Computed values

With DFT-r2SCAN, we obtain for the K–C complex (K(i)–C(O)) in low quartz (SiO2) (M_tot = 1 μ_B at q = 0, M_tot = 0 μ_B at q = -1) (remark: such values missed their lab check) a relaxation energy in charge state 0, from the equilibrium geometry of charge state -1 of 1.13 eV, a mean number of phonons emitted (Huang–Rhys factor) on relaxing in charge state 0 from the charge -1 geometry of 19, an effective phonon energy at charge 0, 0/-1 configuration coordinate of 50 meV, a relaxation energy in charge state -1, from the equilibrium geometry of charge state 0 of 1.16 eV, a mean number of phonons emitted (Huang–Rhys factor) on relaxing in charge state -1 from the charge 0 geometry of 18 and an effective phonon energy at charge -1, 0/-1 configuration coordinate of 54 meV.
Calculations on Fe on Y's site in cubic Y2O3 [Ia-3] (on the Y site with 6 O neighbours at a mean 2.28 Å, net spin 3 μB at charge +2 and 4 μB at charge +1) with DFT-HSE06 (remark: such values missed their lab check) yield a relaxation energy in charge state +2, from the equilibrium geometry of charge state +1 of 1.01 eV, a mean number of phonons emitted (Huang–Rhys factor) on relaxing in charge state +2 from the charge +1 geometry of 24, an effective phonon energy at charge +2, +2/+1 configuration coordinate of 37 meV, a relaxation energy in charge state +1, from the equilibrium geometry of charge state +2 of 1.30 eV, a mean number of phonons emitted (Huang–Rhys factor) on relaxing in charge state +1 from the charge +2 geometry of 34 and an effective phonon energy at charge +1, +2/+1 configuration coordinate of 33 meV.
Calculations on La incorporated on the Hf sublattice (La(Hf)) in ordered Hf0.5Zr0.5O2 [Pc, monoclinic] (M_tot = 1 μ_B at q = 0, M_tot = 0 μ_B at q = -1) with DD-r2SCAN (remark: the same atoms are lower as another defect; from an extrapolated curve; such values missed their lab check) yield a relaxation energy in charge state 0, from the equilibrium geometry of charge state -1 of 1.15 eV and a mean number of phonons emitted (Huang–Rhys factor) on relaxing in charge state 0 from the charge -1 geometry of 35.
Calculations on Mn incorporated on the Ti sublattice (Mn(Ti)) in anatase TiO2 (M_tot = 2 μ_B at q = +1, M_tot = 3 μ_B at q = 0) with HISS (remark: the same atoms are lower as another defect; the spin is unsure; may be a broken-symmetry spin state; such values missed their lab check) yield a relaxation energy in charge state +1, from the equilibrium geometry of charge state 0 of 1.47 eV, a mean number of phonons emitted (Huang–Rhys factor) on relaxing in charge state +1 from the charge 0 geometry of 33, an effective phonon energy at charge +1, +1/0 configuration coordinate of 40 meV, a relaxation energy in charge state 0, from the equilibrium geometry of charge state +1 of 1.53 eV, a mean number of phonons emitted (Huang–Rhys factor) on relaxing in charge state 0 from the charge +1 geometry of 29 and an effective phonon energy at charge 0, +1/0 configuration coordinate of 49 meV.
Calculations on interstitial Pt in α-Al2O3 [R-3c] (net spin 0 μB at charge +4 and 1 μB at charge +3) with DFT-r2SCAN (remark: the same atoms are lower as another defect; an unsure charge correction; such values missed their lab check) yield a relaxation energy in charge state +4, from the equilibrium geometry of charge state +3 of 1.60 eV, a mean number of phonons emitted (Huang–Rhys factor) on relaxing in charge state +4 from the charge +3 geometry of 21, an effective phonon energy at charge +4, +4/+3 configuration coordinate of 69 meV, a relaxation energy in charge state +3, from the equilibrium geometry of charge state +4 of 1.71 eV, a mean number of phonons emitted (Huang–Rhys factor) on relaxing in charge state +3 from the charge +4 geometry of 24 and an effective phonon energy at charge +3, +4/+3 configuration coordinate of 63 meV.
With DD-r2SCAN, we obtain for an oxygen divacancy (Vac(O)–Vac(O)) in baddeleyite-type HfO2 (on O bonded to 4 Hf at 2.20 Å on average and O bonded to 4 Hf at 2.20 Å on average, magnetization 0 μB per cell at charge -2 and 1 μB per cell at charge -3) (remark: the spin is unsure; a lower electronic state was found; such values missed their lab check) a relaxation energy in charge state -2, from the equilibrium geometry of charge state -3 of 0.59 eV, a mean number of phonons emitted (Huang–Rhys factor) on relaxing in charge state -2 from the charge -3 geometry of 14, an effective phonon energy at charge -2, -2/-3 configuration coordinate of 29 meV, a relaxation energy in charge state -3, from the equilibrium geometry of charge state -2 of 0.55 eV, a mean number of phonons emitted (Huang–Rhys factor) on relaxing in charge state -3 from the charge -2 geometry of 13 and an effective phonon energy at charge -3, -2/-3 configuration coordinate of 28 meV.
Calculations on P incorporated on the O sublattice (P(O)) in zincite (ZnO) (M_tot = 0 μ_B at q = +7, M_tot = 1 μ_B at q = +6) with DFT-r2SCAN (remark: it has rearranged away from the named sites; the same atoms are lower as another defect; an unsure charge correction; one charge would lose its carrier to a band; from an extrapolated curve; such values missed their lab check) yield a relaxation energy in charge state +6, from the equilibrium geometry of charge state +7 of 1.03 eV.
With DFT-HSE06, we obtain for the Sb–S complex (Sb(Si)–S(Si)) in diamond cubic Si [Fd-3m, cubic] (M_tot = 0 μ_B at q = +1, M_tot = 1 μ_B at q = 0) (remark: it has rearranged away from the named sites; depends on the cell's size; such values missed their lab check) a relaxation energy in charge state +1, from the equilibrium geometry of charge state 0 of 0.03 eV, a mean number of phonons emitted (Huang–Rhys factor) on relaxing in charge state +1 from the charge 0 geometry of 1.0, an effective phonon energy at charge +1, +1/0 configuration coordinate of 30 meV, a relaxation energy in charge state 0, from the equilibrium geometry of charge state +1 of 0.03 eV, a mean number of phonons emitted (Huang–Rhys factor) on relaxing in charge state 0 from the charge +1 geometry of 0.95 and an effective phonon energy at charge 0, +1/0 configuration coordinate of 28 meV.
Calculations on Ni incorporated on the Al sublattice (Ni(Al)) in rhombohedral LaAlO3 [R-3c, rhombohedral] (M_tot = 1 μ_B at q = 0, M_tot = 2 μ_B at q = -1) with HISS (remark: such values missed their lab check) yield a relaxation energy in charge state 0, from the equilibrium geometry of charge state -1 of 1.31 eV, a mean number of phonons emitted (Huang–Rhys factor) on relaxing in charge state 0 from the charge -1 geometry of 27, an effective phonon energy at charge 0, 0/-1 configuration coordinate of 43 meV, a relaxation energy in charge state -1, from the equilibrium geometry of charge state 0 of 1.46 eV, a mean number of phonons emitted (Huang–Rhys factor) on relaxing in charge state -1 from the charge 0 geometry of 30 and an effective phonon energy at charge -1, 0/-1 configuration coordinate of 44 meV.
With HISS, we obtain for interstitial Fe in zinc-blende GaAs [F-43m] (net spin 4 μB at charge +2 and 3 μB at charge +1, in a metastable form at charge +1) (remark: such values missed their lab check) a relaxation energy in charge state +2, from the equilibrium geometry of charge state +1 of 0.15 eV, a mean number of phonons emitted (Huang–Rhys factor) on relaxing in charge state +2 from the charge +1 geometry of 8.6, an effective phonon energy at charge +2, +2/+1 configuration coordinate of 17 meV, a relaxation energy in charge state +1, from the equilibrium geometry of charge state +2 of 0.16 eV, a mean number of phonons emitted (Huang–Rhys factor) on relaxing in charge state +1 from the charge +2 geometry of 8.6 and an effective phonon energy at charge +1, +2/+1 configuration coordinate of 18 meV.
With DFT-HSE06, we obtain for C incorporated on the O sublattice (C(O)) in hexagonal La2O3 (total spin moment of 1 μB in the +3 charge state and 2 μB in the +2 charge state, with a metastable structure in the +2 charge state) (remark: one charge is never the lowest (negative U); a lower electronic state was found; such values missed their lab check) a relaxation energy in charge state +3, from the equilibrium geometry of charge state +2 of 1.15 eV, a mean number of phonons emitted (Huang–Rhys factor) on relaxing in charge state +3 from the charge +2 geometry of 50, an effective phonon energy at charge +3, +3/+2 configuration coordinate of 19 meV, a relaxation energy in charge state +2, from the equilibrium geometry of charge state +3 of 1.08 eV, a mean number of phonons emitted (Huang–Rhys factor) on relaxing in charge state +2 from the charge +3 geometry of 47 and an effective phonon energy at charge +2, +3/+2 configuration coordinate of 18 meV.
With DD-r2SCAN, we obtain for a W vacancy defect (Vac(W)) in 2H-WS2 [P63/mmc, hexagonal] (M_tot = 0 μ_B at q = 0, M_tot = 1 μ_B at q = -1) (remark: such values missed their lab check) a relaxation energy in charge state 0, from the equilibrium geometry of charge state -1 of 0.07 eV, a mean number of phonons emitted (Huang–Rhys factor) on relaxing in charge state 0 from the charge -1 geometry of 4.3, an effective phonon energy at charge 0, 0/-1 configuration coordinate of 16 meV, a relaxation energy in charge state -1, from the equilibrium geometry of charge state 0 of 0.08 eV, a mean number of phonons emitted (Huang–Rhys factor) on relaxing in charge state -1 from the charge 0 geometry of 4.5 and an effective phonon energy at charge -1, 0/-1 configuration coordinate of 17 meV.
Calculations on Au incorporated on the Ti sublattice (Au(Ti)) in tetragonal SrTiO3 [I4/mcm, tetragonal] (M_tot = 0 μ_B at q = -1, M_tot = 1 μ_B at q = -2) with DFT-r2SCAN (remark: one charge is never the lowest (negative U); depends on the cell's size; may include a distortion of the host itself; such values missed their lab check) yield a relaxation energy in charge state -1, from the equilibrium geometry of charge state -2 of 1.02 eV, a mean number of phonons emitted (Huang–Rhys factor) on relaxing in charge state -1 from the charge -2 geometry of 29, an effective phonon energy at charge -1, -1/-2 configuration coordinate of 28 meV, an effective phonon energy at charge -2, -1/-2 configuration coordinate of 28 meV and a PL FWHM (0 K, hole capture, initial charge -2) of 0.49 eV.
With DFT-r2SCAN, we obtain for the vacancy–P complex (Vac(Si)–P(Ge)) in zinc-blende Si0.5Ge0.5 (ordered alloy, total magnetic moment 2 μB for q = -1 and 1 μB for q = -2) (remark: the spin is unsure; such values missed their lab check) a relaxation energy in charge state -1, from the equilibrium geometry of charge state -2 of 0.13 eV, a mean number of phonons emitted (Huang–Rhys factor) on relaxing in charge state -1 from the charge -2 geometry of 8.9, an effective phonon energy at charge -1, -1/-2 configuration coordinate of 14 meV, a relaxation energy in charge state -2, from the equilibrium geometry of charge state -1 of 0.10 eV, a mean number of phonons emitted (Huang–Rhys factor) on relaxing in charge state -2 from the charge -1 geometry of 7.2 and an effective phonon energy at charge -2, -1/-2 configuration coordinate of 14 meV.
Calculations on O incorporated on the As sublattice (O(As)) in zinc-blende AlAs [F-43m, cubic] (M_tot = 0 μ_B at q = +1, M_tot = 1 μ_B at q = 0) with HISS (remark: such values missed their lab check) yield a relaxation energy in charge state +1, from the equilibrium geometry of charge state 0 of 0.60 eV, a mean number of phonons emitted (Huang–Rhys factor) on relaxing in charge state +1 from the charge 0 geometry of 25, an effective phonon energy at charge +1, +1/0 configuration coordinate of 24 meV, a relaxation energy in charge state 0, from the equilibrium geometry of charge state +1 of 0.41 eV, a mean number of phonons emitted (Huang–Rhys factor) on relaxing in charge state 0 from the charge +1 geometry of 16 and an effective phonon energy at charge 0, +1/0 configuration coordinate of 25 meV.
Calculations on Ag incorporated on the As sublattice (Ag(As)) in monoclinic As2Te3 (Wyckoff position 4i, 6-fold coordinated by Te, average bond length 2.87 Å) with r2SCAN+rVV10 with HSE06 band edges (remark: unreliable, as a larger cell changes the relaxation energy greatly; this method missed its lab check on levels) yield a relaxation energy for hole capture in charge state -2 of 0.06 eV.
With DD-r2SCAN, we obtain for Sr on Zr's site in monoclinic ZrO2 [P21/c] (net spin 0 μB at charge 0 and 1 μB at charge -1, in a metastable form at charge 0) (remark: a lower electronic state was found; one charge is never the lowest (negative U); from an extrapolated curve; such values missed their lab check) a relaxation energy in charge state -1, from the equilibrium geometry of charge state 0 of 4.22 eV and a mean number of phonons emitted (Huang–Rhys factor) on relaxing in charge state -1 from the charge 0 geometry of 110.
Calculations on a vacancy of Zr in ZrSiO4 [I41/amd] (net spin 1 μB at charge -3 and 0 μB at charge -4) with DFT-HSE06 (remark: one charge is never the lowest (negative U); such values missed their lab check) yield a relaxation energy in charge state -3, from the equilibrium geometry of charge state -4 of 0.97 eV, a mean number of phonons emitted (Huang–Rhys factor) on relaxing in charge state -3 from the charge -4 geometry of 19, an effective phonon energy at charge -3, -3/-4 configuration coordinate of 43 meV, a relaxation energy in charge state -4, from the equilibrium geometry of charge state -3 of 1.54 eV, a mean number of phonons emitted (Huang–Rhys factor) on relaxing in charge state -4 from the charge -3 geometry of 26 and an effective phonon energy at charge -4, -3/-4 configuration coordinate of 53 meV.
Calculations on P on Si's site next to a vacancy of N in beta-Si3N4 [P63/m] (on the N site with 3 Si neighbours at a mean 1.74 Å, net spin 0 μB at charge +2 and 1 μB at charge +1) with HISS (remark: one charge is never the lowest (negative U); such values missed their lab check) yield a relaxation energy in charge state +2, from the equilibrium geometry of charge state +1 of 2.10 eV and a relaxation energy in charge state +1, from the equilibrium geometry of charge state +2 of 1.00 eV.
Calculations on the F–vacancy complex (F(i)–Vac(Ga)) in hexagonal GaN (M_tot = 1 μ_B at q = +1, M_tot = 2 μ_B at q = 0) with HISS (remark: the spin is unsure; may be a broken-symmetry spin state; the same atoms are lower as another defect; such values missed their lab check) yield a relaxation energy in charge state +1, from the equilibrium geometry of charge state 0 of 0.75 eV, a mean number of phonons emitted (Huang–Rhys factor) on relaxing in charge state +1 from the charge 0 geometry of 19, an effective phonon energy at charge +1, +1/0 configuration coordinate of 35 meV, a relaxation energy in charge state 0, from the equilibrium geometry of charge state +1 of 0.74 eV, a mean number of phonons emitted (Huang–Rhys factor) on relaxing in charge state 0 from the charge +1 geometry of 18 and an effective phonon energy at charge 0, +1/0 configuration coordinate of 36 meV.
Calculations on Ga on P's site in zinc-blende GaP [F-43m] (net spin 1 μB at charge -1 and 0 μB at charge -2) with DFT-HSE06 (remark: such values missed their lab check) yield a relaxation energy in charge state -1, from the equilibrium geometry of charge state -2 of 0.26 eV, a mean number of phonons emitted (Huang–Rhys factor) on relaxing in charge state -1 from the charge -2 geometry of 12, an effective phonon energy at charge -1, -1/-2 configuration coordinate of 20 meV, a relaxation energy in charge state -2, from the equilibrium geometry of charge state -1 of 0.30 eV, a mean number of phonons emitted (Huang–Rhys factor) on relaxing in charge state -2 from the charge -1 geometry of 12 and an effective phonon energy at charge -2, -1/-2 configuration coordinate of 23 meV.
Calculations on Al incorporated on the C sublattice (Al(C)) in 4H-SiC (C_h site, net magnetic moment 2 μB when the charge is +1 and 1 μB when it is 0) with HISS (remark: the same atoms are lower as another defect; the spin is unsure; such values missed their lab check) yield a relaxation energy in charge state +1, from the equilibrium geometry of charge state 0 of 0.42 eV, a mean number of phonons emitted (Huang–Rhys factor) on relaxing in charge state +1 from the charge 0 geometry of 6.3, an effective phonon energy at charge +1, +1/0 configuration coordinate of 59 meV, a relaxation energy in charge state 0, from the equilibrium geometry of charge state +1 of 0.43 eV, a mean number of phonons emitted (Huang–Rhys factor) on relaxing in charge state 0 from the charge +1 geometry of 6.2 and an effective phonon energy at charge 0, +1/0 configuration coordinate of 63 meV.
With HISS, we obtain for interstitial O next to interstitial O in InGaZnO4 [P2/m] (with its cations ordered, net spin 0 μB at charge +2 and 1 μB at charge +1, in a metastable form at charge +2) (remark: a lower electronic state was found; one charge is never the lowest (negative U); the pair isn't bound at some charges; such values missed their lab check) a relaxation energy in charge state +2, from the equilibrium geometry of charge state +1 of 1.86 eV.
Calculations on Sn incorporated on the Hf sublattice (Sn(Hf)) in HfSiO4 [I41/amd, tetragonal] (M_tot = 1 μ_B at q = +1, M_tot = 0 μ_B at q = 0) with DFT-HSE06 (remark: from an extrapolated curve; such values missed their lab check) yield a relaxation energy in charge state +1, from the equilibrium geometry of charge state 0 of 1.10 eV and a mean number of phonons emitted (Huang–Rhys factor) on relaxing in charge state +1 from the charge 0 geometry of 32.